Relaxed structures from a DFT study of these cases:
- an S vacancy with added F near the interface of h-BN on monolayer MoS2
- an S vacancy near the interface of h-BN on monolayer MoS2

They can include metastable forms and reference structures, such as a clean host or a free molecule. Learned potentials proposed many of the starting structures, and made any amorphous part.

A periodic cell (B126Mo26N126S51, charge -3, net moment 1 μB), relaxed in HSE06+D3(BJ):
329
Lattice="11.4384 0 0 0 19.8119 0 0 0 16.3476" pbc="T T T"
S 8.604 0.718 1.496
S 5.551 1.468 1.533
S 2.484 2.229 1.502
S 10.804 3 1.502
S 7.731 3.755 1.542
S 1.132 16.684 1.506
S 9.485 17.447 1.503
S 6.42 18.233 1.543
S 3.365 18.997 1.501
S 0.262 19.751 1.47
S 4.654 4.507 1.553
S 1.574 5.263 1.56
S 9.934 6.028 1.562
S 6.85 6.792 1.57
S 3.77 7.554 1.575
S 0.693 8.316 1.577
S 9.056 9.079 1.579
S 5.973 9.849 1.581
S 2.892 10.615 1.581
S 11.254 11.37 1.575
S 8.174 12.135 1.574
S 5.092 12.907 1.575
S 2.012 13.662 1.565
S 10.369 14.411 1.554
S 7.291 15.188 1.559
S 4.214 15.95 1.558
Mo 0.7 1.705 2.975
Mo 1.576 18.492 2.976
Mo 9.946 19.25 2.973
Mo 6.872 0.201 3.06
Mo 3.785 0.955 3.053
Mo 9.06 2.473 3.053
Mo 5.979 3.235 3.075
Mo 2.896 3.98 3.073
Mo 11.252 4.739 3.075
Mo 8.173 5.514 3.087
Mo 5.091 6.271 3.096
Mo 2.012 7.034 3.097
Mo 10.374 7.797 3.1
Mo 7.294 8.567 3.103
Mo 4.211 9.336 3.105
Mo 1.133 10.101 3.104
Mo 9.496 10.867 3.103
Mo 6.414 11.638 3.104
Mo 3.33 12.405 3.102
Mo 0.252 13.159 3.093
Mo 8.614 13.923 3.091
Mo 5.534 14.692 3.093
Mo 2.445 15.454 3.077
Mo 10.813 16.208 3.059
Mo 7.744 16.973 3.071
Mo 4.654 17.737 3.068
S 8.69 0.684 4.572
S 5.544 1.454 4.596
S 2.411 2.158 4.576
S 10.838 2.9 4.577
S 7.744 3.725 4.601
S 4.647 4.481 4.614
S 1.571 5.238 4.609
S 9.938 6.002 4.618
S 6.854 6.777 4.623
S 3.769 7.543 4.625
S 0.694 8.308 4.625
S 9.058 9.076 4.626
S 5.975 9.848 4.628
S 2.891 10.618 4.628
S 11.254 11.38 4.627
S 8.178 12.147 4.626
S 5.093 12.918 4.626
S 2.006 13.687 4.622
S 10.375 14.445 4.609
S 7.302 15.21 4.616
S 4.205 15.972 4.608
S 1.111 16.791 4.579
S 9.546 17.532 4.576
S 6.419 18.247 4.599
S 3.271 19.014 4.574
B 5.358 0.322 7.873
N 9.171 0.321 7.938
B 2.906 0.794 7.906
N 6.72 0.793 7.884
B 0.455 1.265 7.92
N 4.268 1.266 7.886
N 1.816 1.737 7.925
B 9.443 1.736 7.913
B 6.992 2.208 7.873
N 10.804 2.208 7.929
B 4.54 2.68 7.87
N 8.354 2.68 7.896
B 2.089 3.151 7.89
N 5.903 3.153 7.871
N 3.451 3.624 7.886
B 11.076 3.622 7.89
N 1 4.095 7.891
B 8.626 4.095 7.883
B 6.175 4.568 7.89
N 9.987 4.567 7.888
B 3.724 5.039 7.895
N 7.536 5.04 7.903
B 1.273 5.51 7.877
N 5.086 5.512 7.923
N 2.635 5.983 7.908
B 10.259 5.983 7.88
N 0.183 6.455 7.882
B 7.808 6.455 7.928
N 9.169 6.927 7.919
B 2.908 7.397 7.935
B 0.456 7.869 7.893
N 1.819 8.341 7.931
B 9.442 8.342 7.927
N 10.804 8.813 7.911
B 2.091 9.755 7.936
B 11.076 10.228 7.904
N 1.001 10.699 7.913
B 8.624 10.7 7.95
N 9.986 11.171 7.917
B 1.273 12.114 7.898
N 2.635 12.585 7.919
B 10.259 12.587 7.893
N 0.183 13.058 7.889
B 7.808 13.057 7.916
B 5.357 13.529 7.912
N 9.17 13.529 7.902
B 2.906 14.002 7.895
N 6.719 14 7.906
B 0.456 14.475 7.895
N 4.268 14.472 7.895
N 1.817 14.946 7.906
B 9.444 14.946 7.897
B 6.992 15.417 7.876
N 10.806 15.418 7.919
B 4.54 15.889 7.872
N 8.355 15.888 7.901
B 2.089 16.362 7.911
N 5.903 16.36 7.871
N 3.451 16.833 7.901
B 11.078 16.833 7.934
B 8.628 17.304 7.909
B 6.176 17.776 7.87
B 3.723 18.249 7.894
N 7.538 18.247 7.902
B 1.273 18.719 7.93
N 5.085 18.719 7.883
N 2.634 19.191 7.932
B 10.26 19.19 7.933
N 0.183 19.662 7.926
B 7.81 19.662 7.899
B 5.358 6.926 7.964
N 6.719 7.399 7.986
N 4.269 7.869 7.992
B 6.991 8.813 7.997
B 4.541 9.284 8.002
N 8.352 9.285 7.979
N 5.902 9.756 8.028
N 3.452 10.227 7.985
B 6.174 11.17 7.987
B 3.724 11.642 7.953
N 7.535 11.642 7.968
N 5.085 12.113 7.97
N 1.001 17.305 7.95
N 9.989 17.775 7.951
N 5.358 0.322 11.232
B 9.17 0.322 11.227
N 2.907 0.794 11.228
B 6.719 0.794 11.232
N 0.456 1.266 11.224
B 4.268 1.265 11.232
B 1.817 1.737 11.229
N 9.443 1.738 11.229
N 6.992 2.209 11.236
B 10.805 2.209 11.23
N 4.541 2.681 11.238
B 8.354 2.68 11.236
N 2.09 3.153 11.236
B 5.902 3.152 11.241
B 3.451 3.624 11.241
N 11.077 3.625 11.237
B 1 4.096 11.241
N 8.626 4.096 11.243
N 6.175 4.567 11.248
B 9.988 4.567 11.245
N 3.724 5.039 11.249
B 7.537 5.039 11.249
N 1.273 5.511 11.25
N 0.456 14.474 11.25
B 1.817 14.946 11.247
N 9.443 14.945 11.248
N 6.992 15.417 11.247
B 10.805 15.418 11.243
N 4.541 15.889 11.245
B 8.354 15.889 11.243
N 2.09 16.36 11.238
B 5.902 16.361 11.242
B 3.451 16.832 11.238
N 11.077 16.832 11.234
B 1 17.304 11.232
N 8.626 17.304 11.234
N 6.175 17.775 11.236
B 9.988 17.776 11.23
N 3.724 18.247 11.232
B 7.536 18.247 11.233
N 1.273 18.719 11.225
B 5.085 18.719 11.233
B 2.634 19.191 11.228
N 10.26 19.191 11.224
B 0.183 19.662 11.225
N 7.809 19.662 11.23
B 5.085 5.511 11.252
B 2.634 5.983 11.253
N 10.26 5.983 11.253
B 0.183 6.454 11.255
N 7.809 6.454 11.257
N 5.358 6.926 11.259
B 9.171 6.926 11.258
N 2.906 7.398 11.26
B 6.72 7.398 11.261
N 0.456 7.87 11.261
B 4.268 7.87 11.262
B 1.817 8.341 11.263
N 9.443 8.341 11.263
N 6.992 8.813 11.265
B 10.805 8.813 11.263
N 4.541 9.285 11.265
B 8.354 9.285 11.264
N 2.089 9.757 11.265
B 5.903 9.757 11.265
B 3.451 10.228 11.265
N 11.077 10.228 11.265
B 1 10.7 11.264
N 8.626 10.7 11.265
N 6.175 11.172 11.265
B 9.988 11.172 11.263
N 3.724 11.644 11.264
B 7.537 11.644 11.263
N 1.273 12.115 11.261
B 5.086 12.115 11.262
B 2.635 12.587 11.26
N 10.26 12.587 11.259
B 0.183 13.059 11.257
N 7.809 13.059 11.259
N 5.358 13.53 11.257
B 9.171 13.531 11.255
N 2.907 14.002 11.254
B 6.72 14.002 11.255
B 4.269 14.474 11.252
N 0.183 19.663 14.447
N 9.171 0.322 14.503
B 2.905 0.794 14.544
B 0.455 1.264 14.501
N 1.816 1.737 14.522
B 9.443 1.736 14.54
N 10.804 2.208 14.52
N 6.719 7.399 14.539
N 4.269 7.87 14.539
B 6.991 8.814 14.537
B 4.541 9.285 14.536
N 5.902 9.757 14.511
B 6.174 11.171 14.548
B 11.078 16.834 14.53
N 1 17.305 14.504
N 9.989 17.776 14.498
B 1.272 18.721 14.491
N 2.633 19.192 14.512
B 10.261 19.191 14.485
B 5.357 0.323 14.593
N 6.72 0.793 14.582
N 4.267 1.266 14.578
B 6.993 2.208 14.6
B 4.54 2.68 14.606
N 8.354 2.68 14.577
B 2.089 3.151 14.583
N 5.903 3.153 14.611
N 3.451 3.624 14.597
B 11.076 3.622 14.587
N 1 4.095 14.595
B 8.626 4.095 14.604
B 6.175 4.568 14.606
N 9.987 4.567 14.603
B 3.724 5.039 14.605
N 7.537 5.04 14.595
B 1.273 5.51 14.627
N 5.086 5.512 14.582
N 2.635 5.983 14.603
B 10.259 5.982 14.628
N 0.183 6.455 14.633
B 7.808 6.455 14.586
B 5.358 6.927 14.557
N 9.17 6.928 14.599
B 2.908 7.398 14.59
B 0.456 7.87 14.633
N 1.818 8.341 14.601
B 9.441 8.342 14.603
N 10.804 8.814 14.622
N 8.352 9.286 14.557
B 2.09 9.756 14.6
N 3.452 10.227 14.553
B 11.076 10.229 14.631
N 1 10.7 14.622
B 8.624 10.7 14.585
N 9.986 11.172 14.616
B 3.723 11.643 14.579
N 7.535 11.643 14.564
B 1.273 12.115 14.63
N 5.085 12.114 14.561
N 2.635 12.586 14.606
B 10.259 12.588 14.631
N 0.183 13.059 14.632
B 7.808 13.059 14.605
B 5.357 13.53 14.606
N 9.17 13.531 14.614
B 2.906 14.003 14.618
N 6.719 14.002 14.608
B 0.456 14.476 14.611
N 4.268 14.474 14.614
N 1.817 14.947 14.596
B 9.444 14.947 14.604
B 6.992 15.418 14.623
N 10.805 15.419 14.574
B 4.54 15.891 14.623
N 8.354 15.89 14.59
B 2.088 16.363 14.571
N 5.902 16.361 14.62
N 3.45 16.834 14.582
B 8.628 17.305 14.562
B 6.176 17.777 14.607
B 3.722 18.25 14.572
N 7.538 18.248 14.567
N 5.085 18.72 14.586
B 7.811 19.663 14.559

A periodic cell (B126Mo26N126S51, charge +2), relaxed in HSE06+D3(BJ):
329
Lattice="11.4384 0 0 0 19.8119 0 0 0 16.3476" pbc="T T T"
S 4.013 0.01 1.539
S 2.26 6.093 1.548
S 10.614 6.858 1.542
S 7.533 7.615 1.545
S 4.46 8.381 1.545
S 1.382 9.147 1.54
S 9.735 9.908 1.538
S 6.655 10.671 1.541
S 3.58 11.432 1.539
S 0.499 12.193 1.537
S 8.854 12.961 1.54
S 5.778 13.724 1.539
S 2.699 14.481 1.532
S 11.05 15.249 1.537
S 7.98 16.032 1.549
S 4.904 16.773 1.535
S 1.813 17.534 1.532
S 0.869 0.788 1.563
S 6.272 2.277 1.571
S 3.118 3.047 1.558
S 0.011 3.767 1.569
S 8.426 4.508 1.57
S 5.35 5.318 1.56
S 10.15 18.359 1.562
S 7.14 19.1 1.564
Mo 10.587 0.281 3.101
Mo 7.562 1.027 3.106
Mo 4.455 1.778 3.07
Mo 1.342 2.531 3.093
Mo 9.724 3.274 3.107
Mo 6.677 4.04 3.099
Mo 3.575 4.821 3.081
Mo 0.489 5.582 3.068
Mo 8.856 6.34 3.066
Mo 5.78 7.108 3.078
Mo 2.696 7.875 3.075
Mo 11.055 8.637 3.067
Mo 7.979 9.398 3.069
Mo 4.898 10.163 3.072
Mo 1.818 10.927 3.069
Mo 10.175 11.689 3.068
Mo 7.095 12.452 3.071
Mo 4.017 13.215 3.067
Mo 0.939 13.98 3.063
Mo 9.295 14.746 3.07
Mo 6.217 15.509 3.069
Mo 3.133 16.269 3.058
Mo 0.051 17.035 3.057
Mo 8.42 17.821 3.091
Mo 5.338 18.552 3.06
Mo 2.246 19.314 3.056
S 0.912 0.741 4.623
S 9.292 1.526 4.627
S 6.219 2.254 4.629
S 3.127 3.037 4.603
S 0.024 3.818 4.627
S 8.445 4.567 4.63
S 5.344 5.327 4.608
S 2.247 6.097 4.602
S 10.614 6.861 4.596
S 7.547 7.618 4.599
S 4.459 8.386 4.604
S 1.376 9.15 4.601
S 9.739 9.909 4.599
S 6.659 10.67 4.601
S 3.578 11.437 4.6
S 0.5 12.2 4.597
S 8.858 12.961 4.6
S 5.774 13.726 4.599
S 2.698 14.49 4.593
S 11.061 15.257 4.592
S 7.976 16.021 4.6
S 4.891 16.779 4.592
S 1.815 17.535 4.587
S 10.197 18.316 4.622
S 7.082 19.082 4.624
S 4.005 19.809 4.588
B 5.151 0.071 7.892
N 8.963 0.07 7.893
B 2.7 0.543 7.902
N 6.512 0.543 7.892
B 0.249 1.014 7.907
N 4.062 1.015 7.909
N 1.611 1.486 7.92
B 9.236 1.486 7.897
B 6.784 1.958 7.915
N 10.599 1.957 7.901
N 8.146 2.429 7.897
N 5.695 2.902 7.943
B 10.871 3.372 7.92
N 0.795 3.844 7.949
B 8.419 3.845 7.904
B 5.967 4.317 7.949
N 9.781 4.315 7.896
N 7.329 4.788 7.91
B 10.054 5.731 7.892
B 7.601 6.203 7.893
N 11.416 6.202 7.905
B 5.15 6.674 7.937
N 8.964 6.674 7.862
B 2.7 7.145 7.94
N 6.512 7.146 7.893
B 0.249 7.617 7.893
N 4.061 7.617 7.925
N 1.611 8.088 7.901
B 9.236 8.09 7.863
B 6.785 8.561 7.878
N 10.598 8.561 7.861
B 4.334 9.032 7.892
N 8.147 9.033 7.859
B 1.883 9.504 7.883
N 5.696 9.504 7.875
N 3.245 9.976 7.87
B 10.87 9.977 7.882
N 0.793 10.449 7.875
B 8.42 10.449 7.893
B 5.969 10.92 7.888
N 9.781 10.921 7.9
B 3.517 11.392 7.871
N 7.331 11.392 7.907
B 1.065 11.864 7.893
N 4.88 11.863 7.875
N 2.427 12.335 7.87
B 10.053 12.336 7.94
B 7.603 12.807 7.945
N 11.415 12.808 7.926
B 5.152 13.278 7.898
N 6.514 13.75 7.933
B 2.7 13.75 7.881
B 0.248 14.222 7.933
N 4.062 14.222 7.875
N 1.61 14.694 7.892
B 6.786 15.164 7.94
B 4.335 15.636 7.878
B 1.882 16.108 7.882
N 5.697 16.108 7.896
N 3.244 16.58 7.853
B 10.869 16.579 7.934
N 0.792 17.052 7.89
B 8.419 17.05 7.942
B 5.968 17.523 7.893
N 9.78 17.523 7.93
B 3.517 17.995 7.862
N 7.33 17.994 7.907
B 1.065 18.467 7.884
N 4.879 18.467 7.863
N 2.427 18.939 7.863
B 10.053 18.938 7.907
B 7.602 19.41 7.9
N 11.415 19.41 7.888
B 4.334 2.43 7.952
B 1.884 2.901 7.958
N 3.245 3.373 7.978
B 3.517 4.788 7.984
B 1.067 5.259 7.951
N 4.878 5.259 7.968
N 2.428 5.73 7.971
N 8.964 13.279 7.968
B 9.236 14.693 7.976
N 10.597 15.165 7.958
N 8.147 15.636 7.965
N 4.334 9.033 11.249
N 1.883 9.504 11.248
B 5.695 9.504 11.248
B 3.244 9.976 11.246
N 10.87 9.976 11.247
B 0.793 10.448 11.246
N 8.419 10.447 11.247
N 5.968 10.919 11.245
B 9.781 10.919 11.246
N 3.517 11.391 11.244
B 7.33 11.391 11.245
N 1.066 11.863 11.245
B 4.878 11.863 11.245
B 2.427 12.334 11.245
N 10.053 12.334 11.245
N 7.602 12.806 11.246
B 11.415 12.806 11.246
N 5.151 13.278 11.245
B 8.964 13.278 11.247
N 2.7 13.749 11.246
B 6.512 13.749 11.247
N 0.249 14.221 11.248
B 4.061 14.221 11.247
B 1.61 14.693 11.249
N 5.151 0.07 11.269
B 8.964 0.07 11.275
N 2.7 0.542 11.27
B 6.513 0.542 11.273
N 0.249 1.013 11.276
B 4.062 1.013 11.27
B 1.61 1.485 11.272
N 9.236 1.485 11.28
N 6.785 1.957 11.276
B 10.598 1.957 11.277
N 4.334 2.428 11.271
B 8.147 2.429 11.277
N 1.883 2.9 11.271
B 5.696 2.9 11.271
B 3.245 3.372 11.268
N 10.87 3.372 11.275
B 0.793 3.844 11.27
N 8.419 3.844 11.275
N 5.968 4.315 11.268
B 9.781 4.316 11.272
N 3.517 4.787 11.264
B 7.33 4.787 11.269
N 1.065 5.259 11.265
B 4.879 5.259 11.263
B 2.427 5.731 11.261
N 10.053 5.731 11.266
N 7.602 6.202 11.263
B 11.415 6.202 11.262
N 5.151 6.674 11.258
B 8.964 6.674 11.261
N 2.7 7.146 11.255
B 6.512 7.146 11.257
N 0.249 7.617 11.255
B 4.061 7.618 11.254
B 1.61 8.089 11.252
N 9.236 8.089 11.254
N 6.785 8.561 11.252
B 10.598 8.561 11.252
B 8.147 9.033 11.251
N 9.236 14.693 11.25
N 6.785 15.165 11.251
B 10.598 15.165 11.252
N 4.334 15.636 11.251
B 8.147 15.636 11.254
N 1.883 16.108 11.254
B 5.696 16.108 11.254
B 3.244 16.58 11.255
N 10.87 16.58 11.258
B 0.793 17.052 11.259
N 8.419 17.052 11.261
N 5.968 17.523 11.261
B 9.781 17.523 11.264
N 3.517 17.995 11.261
B 7.33 17.995 11.265
N 1.066 18.467 11.265
B 4.879 18.467 11.264
B 2.428 18.938 11.265
N 10.053 18.939 11.272
N 7.602 19.41 11.273
B 11.415 19.41 11.271
B 3.516 4.787 14.537
N 2.427 5.73 14.544
B 10.053 12.335 14.547
B 7.603 12.807 14.544
N 8.964 13.278 14.521
B 9.236 14.693 14.521
N 10.597 15.165 14.539
N 8.146 15.636 14.539
B 5.15 0.07 14.641
B 2.7 0.542 14.63
N 4.061 1.014 14.621
N 1.611 1.486 14.631
B 4.333 2.429 14.585
B 1.884 2.901 14.586
N 5.695 2.901 14.61
N 3.244 3.372 14.552
B 10.871 3.372 14.647
N 0.794 3.843 14.602
B 5.966 4.317 14.594
N 7.328 4.787 14.64
B 1.066 5.259 14.576
N 4.878 5.259 14.553
B 10.053 5.731 14.64
B 7.601 6.203 14.633
N 11.415 6.201 14.613
B 5.15 6.674 14.573
B 2.699 7.145 14.563
N 6.511 7.146 14.617
B 0.249 7.617 14.61
N 4.061 7.616 14.574
N 1.61 8.088 14.596
B 9.236 8.09 14.641
B 6.784 8.561 14.621
N 10.598 8.561 14.639
B 4.333 9.032 14.601
N 8.146 9.034 14.638
B 1.882 9.504 14.607
N 5.695 9.504 14.618
N 3.244 9.975 14.618
B 10.87 9.977 14.61
N 0.793 10.448 14.613
B 8.419 10.449 14.598
B 5.969 10.92 14.601
N 9.781 10.921 14.588
B 3.517 11.391 14.615
N 7.33 11.392 14.582
B 1.065 11.864 14.593
N 4.879 11.863 14.61
N 2.427 12.335 14.614
N 11.414 12.807 14.56
B 5.152 13.278 14.589
B 2.699 13.749 14.605
N 6.513 13.749 14.556
B 0.248 14.222 14.556
N 4.062 14.221 14.612
N 1.609 14.693 14.597
B 6.785 15.164 14.557
B 4.334 15.635 14.617
B 1.882 16.107 14.616
N 5.696 16.107 14.604
N 3.244 16.579 14.647
B 10.869 16.578 14.58
B 8.418 17.049 14.586
N 0.792 17.051 14.62
B 5.968 17.521 14.626
N 9.78 17.522 14.608
B 3.517 17.994 14.649
N 7.329 17.994 14.632
B 1.065 18.465 14.643
N 8.963 0.069 14.686
N 6.512 0.542 14.663
B 0.249 1.013 14.658
B 9.236 1.485 14.688
B 6.784 1.958 14.65
N 10.598 1.957 14.686
N 8.146 2.429 14.688
B 8.418 3.844 14.662
N 9.781 4.316 14.664
N 8.963 6.674 14.657
N 4.879 18.466 14.656
N 2.427 18.939 14.658
B 10.052 18.937 14.65
B 7.601 19.409 14.658
N 11.414 19.409 14.665

A periodic cell (B126Mo26N126S52), relaxed in r2SCAN+rVV10:
330
Lattice="11.4384 0 0 0 19.8119 0 0 0 16.3476" pbc="T T T"
S 1.104 0.202 1.523
S 9.464 0.965 1.523
S 6.383 1.726 1.523
S 3.302 2.486 1.523
S 0.223 3.248 1.523
S 8.582 4.012 1.523
S 5.503 4.772 1.524
S 2.423 5.534 1.524
S 10.779 6.298 1.524
S 7.702 7.061 1.524
S 4.625 7.822 1.524
S 1.543 8.586 1.525
S 9.9 9.348 1.525
S 6.824 10.108 1.525
S 3.745 10.871 1.526
S 0.664 11.633 1.526
S 9.022 12.392 1.526
S 5.942 13.154 1.526
S 2.863 13.917 1.526
S 11.223 14.677 1.526
S 8.142 15.439 1.525
S 5.06 16.203 1.525
S 1.983 16.965 1.525
S 10.344 17.727 1.524
S 7.262 18.49 1.524
S 4.181 19.253 1.523
Mo 7.703 0.457 3.079
Mo 4.622 1.218 3.079
Mo 1.543 1.979 3.079
Mo 9.902 2.742 3.079
Mo 6.822 3.503 3.079
Mo 3.743 4.263 3.079
Mo 0.662 5.027 3.079
Mo 9.021 5.79 3.079
Mo 5.943 6.551 3.08
Mo 2.864 7.313 3.08
Mo 11.221 8.077 3.08
Mo 8.142 8.838 3.081
Mo 5.065 9.6 3.081
Mo 1.984 10.363 3.081
Mo 10.341 11.124 3.081
Mo 7.263 11.885 3.082
Mo 4.184 12.648 3.082
Mo 1.104 13.409 3.082
Mo 9.462 14.169 3.081
Mo 6.382 14.933 3.081
Mo 3.302 15.696 3.081
Mo 0.224 16.457 3.081
Mo 8.583 17.219 3.08
Mo 5.501 17.983 3.08
Mo 2.423 18.744 3.079
Mo 10.784 19.506 3.079
S 1.104 0.202 4.635
S 9.464 0.965 4.635
S 6.383 1.727 4.634
S 3.302 2.486 4.635
S 0.223 3.248 4.635
S 8.582 4.011 4.634
S 5.503 4.771 4.635
S 2.423 5.533 4.635
S 10.779 6.297 4.635
S 7.702 7.059 4.636
S 4.625 7.821 4.636
S 1.543 8.584 4.636
S 9.9 9.347 4.637
S 6.824 10.108 4.637
S 3.745 10.871 4.637
S 0.664 11.632 4.637
S 9.022 12.392 4.638
S 5.943 13.155 4.637
S 2.863 13.918 4.637
S 11.223 14.678 4.637
S 8.142 15.44 4.637
S 5.06 16.204 4.636
S 1.983 16.966 4.636
S 10.344 17.728 4.636
S 7.262 18.491 4.635
S 4.181 19.253 4.635
B 2.693 0.748 7.933
B 0.241 1.219 7.944
N 4.055 1.219 7.942
N 1.603 1.692 7.93
N 8.139 9.238 7.938
B 8.412 10.654 7.937
B 5.96 11.125 7.949
N 9.774 11.125 7.947
N 7.322 11.598 7.935
N 2.42 19.144 7.935
B 5.144 0.275 7.976
N 8.955 0.275 8.006
N 6.505 0.747 7.992
B 9.228 1.69 7.969
B 6.777 2.162 7.964
N 10.59 2.163 7.952
B 4.326 2.635 7.954
N 8.139 2.634 7.955
B 1.876 3.107 7.963
N 5.688 3.107 7.954
N 3.237 3.579 7.973
B 10.864 3.579 7.966
B 8.412 4.05 7.951
N 0.787 4.051 7.988
B 5.96 4.522 7.964
N 9.774 4.522 7.965
B 3.509 4.994 8.01
N 7.322 4.994 7.951
B 1.059 5.465 8.027
N 4.871 5.466 7.998
B 10.047 5.937 7.987
B 7.595 6.409 7.958
N 11.408 6.408 8.031
B 5.142 6.881 8.003
N 8.957 6.88 7.967
N 6.504 7.352 7.968
B 0.242 7.823 8.035
N 4.053 7.824 8.037
B 9.23 8.295 7.967
B 6.777 8.767 7.954
N 10.591 8.766 7.998
B 4.325 9.238 8.005
B 1.875 9.709 8.025
N 5.687 9.71 7.963
N 3.236 10.181 8.009
B 10.863 10.181 7.98
N 0.786 10.653 7.996
B 3.509 11.596 7.973
B 1.058 12.068 7.969
N 4.871 12.069 7.957
N 2.42 12.54 7.961
B 10.046 12.541 7.96
B 7.595 13.013 7.968
N 11.407 13.013 7.96
B 5.144 13.484 7.971
N 8.957 13.485 7.979
B 2.693 13.956 7.956
N 6.506 13.957 7.993
B 0.241 14.428 7.969
N 4.055 14.428 7.97
N 1.603 14.899 7.955
B 9.228 14.9 8.014
B 6.778 15.371 8.031
N 10.59 15.372 8.002
B 4.328 15.843 7.99
B 1.875 16.315 7.96
N 5.689 16.314 8.033
N 3.238 16.786 7.969
B 10.862 16.787 8.004
N 0.785 17.258 7.969
B 5.961 17.729 8.035
N 9.773 17.73 8.037
B 3.51 18.201 7.965
B 1.058 18.673 7.952
N 4.872 18.672 7.996
B 10.045 19.144 8.003
B 7.594 19.615 8.023
N 11.406 19.616 7.959
N 2.42 5.937 8.051
B 2.692 7.352 8.056
N 1.603 8.295 8.06
N 8.139 15.843 8.054
B 8.411 17.258 8.057
N 7.322 18.201 8.06
N 5.144 0.276 11.252
B 8.957 0.276 11.252
N 2.692 0.748 11.252
B 6.506 0.748 11.252
N 0.242 1.22 11.251
B 4.054 1.22 11.252
B 1.603 1.691 11.251
N 9.229 1.692 11.251
N 6.778 2.163 11.251
B 10.59 2.163 11.251
N 4.327 2.635 11.251
B 8.14 2.635 11.251
N 1.876 3.106 11.251
B 5.689 3.106 11.251
B 3.237 3.578 11.251
N 10.863 3.578 11.251
B 0.786 4.05 11.252
N 8.412 4.05 11.251
N 5.961 4.521 11.252
B 9.773 4.522 11.252
N 3.51 4.993 11.252
B 7.322 4.993 11.252
N 1.058 5.465 11.252
B 4.871 5.465 11.252
B 2.42 5.937 11.253
N 10.046 5.937 11.252
N 7.595 6.408 11.253
B 11.408 6.408 11.253
N 5.144 6.88 11.253
B 8.956 6.88 11.253
N 2.693 7.352 11.254
B 6.505 7.352 11.254
N 0.241 7.824 11.254
B 4.054 7.824 11.254
B 1.603 8.295 11.254
N 9.229 8.295 11.255
N 6.778 8.767 11.255
B 10.591 8.767 11.255
N 4.327 9.239 11.255
B 8.139 9.239 11.255
N 1.876 9.711 11.255
B 5.688 9.711 11.255
B 3.237 10.182 11.256
N 10.863 10.182 11.256
B 0.786 10.654 11.256
N 8.412 10.654 11.256
N 5.961 11.126 11.256
B 9.774 11.126 11.256
N 3.51 11.598 11.257
B 7.322 11.597 11.257
N 1.059 12.069 11.257
B 4.871 12.069 11.257
B 2.42 12.541 11.257
N 10.046 12.54 11.257
N 7.595 13.012 11.257
B 11.408 13.012 11.257
N 5.144 13.484 11.257
B 8.957 13.484 11.257
N 2.693 13.956 11.256
B 6.505 13.956 11.256
N 0.242 14.427 11.256
B 4.054 14.428 11.256
B 1.603 14.899 11.256
N 9.229 14.899 11.256
N 6.778 15.371 11.256
B 10.591 15.371 11.256
N 4.326 15.843 11.255
B 8.139 15.843 11.255
N 1.876 16.314 11.255
B 5.688 16.314 11.255
B 3.237 16.786 11.255
N 10.863 16.786 11.255
B 0.786 17.258 11.254
N 8.412 17.258 11.254
N 5.961 17.73 11.254
B 9.774 17.73 11.254
N 3.509 18.201 11.253
B 7.322 18.201 11.253
N 1.059 18.673 11.253
B 4.871 18.673 11.253
B 2.42 19.145 11.253
N 10.046 19.145 11.253
N 7.595 19.617 11.252
B 11.408 19.616 11.252
N 1.603 8.295 14.448
N 7.322 18.201 14.447
B 5.144 0.275 14.527
N 8.955 0.276 14.498
N 6.505 0.747 14.512
B 9.228 1.691 14.534
B 6.777 2.162 14.539
B 4.326 2.635 14.549
N 8.139 2.634 14.547
B 1.875 3.108 14.54
N 5.688 3.107 14.549
N 3.237 3.58 14.529
B 10.863 3.579 14.537
N 0.787 4.051 14.515
B 5.96 4.522 14.539
N 9.774 4.522 14.538
B 3.509 4.995 14.494
B 1.059 5.466 14.477
N 4.87 5.466 14.506
N 2.42 5.938 14.454
B 10.047 5.937 14.518
B 7.594 6.409 14.548
N 11.408 6.409 14.475
B 5.142 6.881 14.504
N 8.957 6.88 14.539
B 2.692 7.352 14.451
N 6.504 7.352 14.539
B 0.242 7.823 14.473
N 4.053 7.824 14.471
B 9.229 8.295 14.543
N 10.591 8.766 14.512
B 4.325 9.238 14.505
B 1.875 9.71 14.485
N 5.687 9.71 14.549
N 3.236 10.182 14.502
B 10.863 10.181 14.531
N 0.786 10.653 14.516
B 3.509 11.597 14.539
B 1.058 12.068 14.544
B 7.595 13.014 14.545
B 5.144 13.485 14.542
N 8.956 13.486 14.534
N 6.506 13.957 14.52
B 0.24 14.429 14.543
N 4.055 14.428 14.542
B 9.228 14.901 14.497
B 6.778 15.372 14.48
N 10.59 15.372 14.509
B 4.328 15.843 14.52
N 8.139 15.843 14.457
B 1.875 16.315 14.549
N 5.689 16.314 14.477
N 3.238 16.786 14.54
B 10.861 16.787 14.505
N 0.785 17.258 14.539
B 8.411 17.258 14.451
B 5.961 17.729 14.473
N 9.772 17.73 14.471
B 3.51 18.201 14.541
N 4.872 18.672 14.51
B 10.044 19.144 14.503
B 7.594 19.615 14.482
N 11.406 19.616 14.545
B 2.692 0.748 14.571
B 0.241 1.22 14.559
N 4.054 1.219 14.561
N 1.603 1.692 14.573
N 10.59 2.163 14.551
B 8.412 4.05 14.552
N 7.322 4.994 14.553
B 6.777 8.767 14.556
N 8.139 9.238 14.573
B 8.412 10.654 14.575
B 5.96 11.126 14.563
N 9.774 11.125 14.565
N 7.322 11.598 14.578
N 4.871 12.069 14.556
N 2.42 12.54 14.552
B 10.045 12.541 14.553
N 11.407 13.013 14.553
B 2.692 13.956 14.556
N 1.603 14.9 14.557
B 1.057 18.673 14.554
N 2.42 19.144 14.57
